DFT results

Si$_{5}$C$_{3}$Ge$_{2}$ [Cm], Bi$_{Si}$ (site 5 of 5), 1-in-15 replacement
functional: r2SCAN+D3(BJ)
density of states within about 0.4 eV of the Fermi level: 0.128 states/eV per atom

In$_{5}$AlN$_{6}$ [P3m1], C$_{N}$ (site 1 of 6), 1-in-18 replacement
functional: r2SCAN meta-GGA
remark: doubtful
net spin moment of the cell: 0.126 μB
largest spin moment on one atom: 0.046 μB

ordered Zr$_{0.5}$Ti$_{0.5}$S$_{2}$ [P-3m1], neutral V$_{Zr}$, 24-atom supercell, elemental reference states
functional: optB86b-vdW
remark: doubtful: it includes the strain energy of another functional's geometry
defect formation energy: 8.7 eV

SnSi$_{2}$O$_{6}$ [C2], Ga$_{Sn}$, 1-in-4 replacement
functional: PBE+D3
calculated widest gap near the Fermi level: 3.395 eV
calculated gap between filled and empty levels: 0.000 eV